Calculations on the reaction Cu(hfac)(cod)* → Cu(cyclo[CCH2CH2CHCHCH2CH2CH])(hfac)* + H* on Al-terminated θ-CuAl2(001) (cod: 1,5-cyclooctadiene, hfac: hexafluoroacetylacetonate) with optB88-vdW//rev-vdW-DF2 (remark: this method puts whole depositions too far uphill; a bond is so stretched that an adsorbate may be little more than its pieces; the surface itself rearranges) yield a ΔE_rxn (species adsorbed separately) of -0.38 eV.

Calculations on a vacancy of O next to a vacancy of Si in ZrSiO4 [I41/amd] (charge -1, spin 1/2, about C1 symmetry, nucleus: O with 1 Si at 1.62 Å and 2 Zr at 2.27 to 2.28 Å, 2.23 Å from the atom with the most spin) with PBEsol on HSE06 geometries (remark: this charge is never the stable one) yield a Fermi contact hyperfine coupling a_iso of ¹⁷O of -67.1 MHz, an anisotropic ¹⁷O hyperfine coupling constant b (A∥ = a + 2b) of -17.2 MHz, a ¹⁷O CQ of -4.04 MHz and a Voronoi atomic spin population ρ of 0.109 electrons.

With r²SCAN, we obtain for an O atom (bonded to 4 In; 3.86 Å from the defect) at an O vacancy holding one H (charge +1; as H on metal; the missing O was bonded to 1 In and 2 Ga; nearest metals Ga at 1.9 Å, Ga at 2.2 Å, In at 2.8 Å, In at 3.4 Å and In at 3.5 Å) in amorphous In-Ga-Zn oxide (In:Ga:Zn = 3:1:1) (remark: such values missed their lab check; a learned potential made the glass) a ¹⁷O quadrupolar coupling constant C_Q of 2.03 MHz and an electric field gradient asymmetry parameter of 0.71.

Calculations on an In atom (with a share of the trapped electrons; neighbours O at 2.17, 2.18, 2.18 and 2.33 Å; nearest metal Ga at 2.68 Å; 1.81 Å from the defect) at an O vacancy (charge 0; the missing O was bonded to 1 In, 2 Ga and 1 Zn; nearest metals Ga at 1.8 Å, In at 1.8 Å, Zn at 2.5 Å, Ga at 2.5 Å and Ga at 3.5 Å) in amorphous In-Ga-Zn oxide (In:Ga:Zn = 3:2:1) with LAK ΔSCF on r2SCAN geometries (remark: not checked against measurements; a learned potential made the glass) yield an In 3d binding energy relative to the average for indium in the defect-free film of -0.06 eV.

Calculations on the first transition state in the aqueous cleavage of the Ti-O bond of Ti(OH)3-OTi(OH)3 (a cluster model of TiO2) by H3PO4 (no further explicit waters, etchant at 1 mol/L, a path on which the metal first binds the new group; at this point: Ti-O forms) with B3LYP-D4/C-PCM yield a Ti–O distance to the leaving group of 1.818 angstrom, an imaginary-mode frequency νi (magnitude) of 75 cm^-1, an incipient Ti–O bond length of 2.794 angstrom and an angle between the incoming and leaving groups at the reaction center of 79 degrees.

With ωB97X-D3(BJ), we obtain for gaseous Ti(OMe)4(SMe2)⁺ (doublet, cation of: (dimethyl sulfide)tetramethoxotitanium) a zero-point vibrational energy of 6.692 eV.

Calculations on the (Al_Zn + Cu_Zn) complex in zincite (zinc monoxide) (charge +1, spin 1/2, about Cs symmetry, nucleus: O with 1 Al at 1.77 Å, 2 Zn at 2.01 to 2.02 Å and 1 Cu at 2.18 Å, 2.18 Å from the atom with the most spin) with DD-PBE0 on HSE06 geometries yield a Fermi contact hyperfine coupling a_iso of ¹⁷O of 0.56 MHz, an anisotropic ¹⁷O hyperfine coupling constant b (A∥ = a + 2b) of -1.52 MHz, a ¹⁷O CQ of 0.97 MHz and a Voronoi atomic spin population ρ of 0.004 electrons.

With harmonic transition-state theory on optB88-vdW//rev-vdW-DF2, we obtain for N2_ads → 2 N_ads on Ir(211) (NH precoverage = 9.1 nm⁻²) (1.09 nm² cell) (remark: the same calculation in rev-vdW-DF2 missed its lab check on clean surfaces' barriers; the barrier may be too high, as the path starts above the reactants' lowest state) a base-10 logarithm of the per-site reverse rate constant in s⁻¹ at 300 °C and unit coverages of 4.2 and a log10 of the reactive uptake coefficient at 300 °C, excluding site blocking by the layer of -24.4.

Calculations on a short-circuited Mo(110)/ZrO2(001)/Mo(110) capacitor with a polar Pca2_1 film (8 cation planes thick, bcc Mo strained to fit the film, abrupt single-domain model, polarization counted from cubic fluorite, with 1/2 O removed and 1/2 F added for each outermost cation at its top interface, polarized toward the top interface) with PBEsol on r2SCAN+rVV10 geometries (remark: not checked against measurements; includes any change in the interface's reconstruction) yield an energy change from the stoichiometric interface (relative to O2 and F2 at 0 K, uncorrected) of 0.24 eV per O replaced.

With rev-vdW-DF2, we obtain for Zr(MeCp) adsorbed on Al-terminated D023-ZrAl3(110) a minimum bond length from adsorbed-species zirconium to surface aluminum of 2.78 angstrom, a maximum Zr-C bond length within the adsorbate of 2.54 angstrom and a maximum C–C bond distance in the adsorbate of 1.50 angstrom.

Calculations on the (Va_Si + F_i) complex in 4H-carborundum (on the quasi-cubic site of Si, net spin 1 μB at charge -2 and 0 μB at charge -3) with HISS (remark: such values missed their lab check) yield an emission bandwidth at 0 K for hole capture by a center of charge -3 of 0.41 eV.

Calculations on initially clean monoclinic WO3(001) with 3.7 O per nm² each replaced by 2 F (1.08 nm² cell) with r2SCAN+rVV10 (remark: a rebuilt layer, which a real surface needn't reach; from a provisional projection) yield an ICOHP(F-W), mean for added F bonded to 1 W of -6.71 eV and a mean ICOBI per F–W bond, added F with 1 W neighbours of 0.78.

Calculations on a Ga atom (bonded to 4 O; 3.85 Å from the defect) at an O vacancy (charge +2; the missing O was bonded to 2 In and 1 Ga; nearest metals In at 2.5 Å, Ga at 2.6 Å, In at 2.6 Å, In at 3.2 Å and In at 3.5 Å) in amorphous phase of In-Ga-Zn-O with 4:1:1 cation stoichiometry with LAK on r2SCAN geometries (remark: such values missed their lab check; a learned potential made the glass) yield a ⁷¹Ga quadrupole coupling constant (C_Q) of 15.3 MHz.

Calculations on the (Ca_Hf + Cu_i) complex in m-hafnium(IV) oxide (charge +2, spin 1/2, about C1 symmetry, nucleus: Hf with 7 O at 2.05 to 2.21 Å, 3.54 Å from the atom with the most spin, mean of 2 alike) with r2SCAN on HSE06 geometries (remark: the isotropic part lacks core polarization) yield an isotropic component of the ¹⁷⁷Hf hyperfine tensor of -10.5 MHz and an axial part (A∥ − A_iso)/2 of the ¹⁷⁷Hf hyperfine tensor of 0.41 MHz.

With HSE06 on r2SCAN geometries, we obtain for a Zn atom (bonded to 4 O; to 5 O without the defect; 2.24 Å from the defect) at an O vacancy (charge +2; the missing O was bonded to 1 In and 3 Zn; nearest metals Zn at 2.2 Å, In at 2.3 Å, Zn at 2.3 Å, Zn at 2.5 Å and Zn at 3.3 Å) in amorphous InZnO_x (In/Zn = 1/5) (remark: such values missed their lab check; a learned potential made the glass; the sign means little, as η is near 1) an electric quadrupole interaction constant C_Q(⁶⁷Zn) of -21.1 MHz.

Calculations on the gas-phase ligand exchange TiCpCl3 + Al(CH3)3 → Ti(CH3)Cl3 + Al(CH3)2Cp with transition-state theory with Eckart tunneling on PBE0-D3(BJ)//ωB97X-D3(BJ) (remark: not checked against measurements; a lower saddle may exist) yield a log10(k∞/cm³ molecule⁻¹ s⁻¹) at 100 °C of -37.5, a log10(k∞/cm³ molecule⁻¹ s⁻¹) at 200 °C of -33.1, a log10(k∞/cm³ molecule⁻¹ s⁻¹) at 300 °C of -30.2 and a log10(k∞/cm³ molecule⁻¹ s⁻¹) at 400 °C of -28.1.